First-principles data

MgZn5Se3Te3 (P3m1)
functional: DFT (PBEsol)
formation enthalpy: -0.56 eV/atom

YInAlN3 (Imm2)
functional: PET-OMAD-S (machine-learned potential)
formation enthalpy: -0.87 eV/atom

RuPd (R-3m)
functional: DFT (PBEsol)
remark: doubtful: it includes the strain energy of another functional's geometry
formation enthalpy: 0.22 eV/atom

YCu2GaO4 (P-3m1)
functional: DFT (PBEsol)
formation enthalpy: -1.81 eV/atom